First-principles data

Task: estimate the r2SCAN+D3(BJ) result for 3R-molybdenum diselenide (space group R3m).
Answer: volume per atom 20.5 Å3/atom

Q: What does PET-OMat-S (machine-learned potential) give for orthorhombic Mg$_3$ZnCd (space group Imm2) (at 2 GPa)?
A: The lowest ω$_{opt}$(Γ) (< 0 if imaginary) is 27.68 cm⁻¹.

Task: estimate the DFT-HSE06 result for Mg2YIr2 (space group I4/mmm) (on the lattice of Mg2YFe2) (remark: without LO-TO splitting).
Answer: highest-frequency Γ mode without LO–TO splitting 307 cm⁻¹

Task: estimate the MACE-MPA-0 (machine-learned potential) result for Sn3SiGe3C3 (space group Cm) (remark: doubtful: the cell and its end members may not have kept one structure).
Answer: alloy formation enthalpy from the Cm parent compounds Sn$_3$Si$_4$C$_3$ and Sn$_3$Ge$_4$C$_3$ 60.86 meV/atom

Task: estimate the DFT-PBEsol result for trigonal Cs$_6$OTe$_2$ (space group P-3m1).
Answer: total (electronic + ionic) dielectric constant 11.9

Q: What does DFT-HSE06 give for TiTa2Mo6 (space group P-31m)?
A: The calculated band gap E$_g$ is 0.00 eV.

Q: What does DFT-r2SCAN give for tetragonal CaMgSi$_2$N$_4$ (space group I-4) (remark: without LO-TO splitting)?
A: The highest-frequency Γ mode without LO–TO splitting is 906 cm⁻¹.

Q: What does r2SCAN+D3(BJ)-ATM give for monoclinic MgY$_2$F$_8$ (space group C2/m) (+1.5% uniaxial strain along [010])?
A: The volume per atom is 12.9 Å3/atom.

Task: estimate the DFT (LDA) result for BeZnGe2As4 (space group I-4) (remark: doubtful: it includes the strain energy of another functional's geometry).
Answer: formation energy from the elements -0.14 eV/atom

Q: What does DFT-r2SCAN give for V2IrC (space group R3m)?
A: The electrical resistivity at 300 K is 20.4 μΩ·cm.

Q: What does DFT-r2SCAN give for triclinic Ba$_2$B$_2$S$_5$ (space group P1)?
A: The volume per atom is 28.6 Å3/atom.

Q: What does DFT-r2SCAN give for Ba2Sc2P2N (space group I4/mmm) (remark: doubtful: it relaxed to a cell whose proportions differ from the given one's by over 8%)?
A: The formation energy from the elements is -1.53 eV/atom.

Task: estimate the DFT-PBEsol result for orthorhombic HfRuN$_2$ (space group Pmma).
Answer: volume per atom 10.5 Å3/atom

Task: estimate the DFT-r2SCAN result for PtCu2 (space group Cmcm).
Answer: calculated band gap E$_g$ 0.00 eV

Q: What does DFT-r2SCAN give for tetragonal Zn$_4$SeS$_2$Te (space group I-4) (-1% biaxial strain in the (100) plane)?
A: The lattice parameter c is 11.14 angstrom, the D$_{calc}$ is 4.978 g cm⁻³, the average nearest-neighbour interatomic distance is 2.388 angstrom, the minimum first-shell distance around S is 2.339 angstrom, the longest S–X distance (X = first-shell neighbor) is 2.357 angstrom and the strain along the (100) plane normal is 1.142 %.

Task: estimate the GLLB-SC result for BeHgZnTe3 (space group Imm2).
Answer: hole effective mass m$_h$* harmonically averaged over directions 0.199 m_0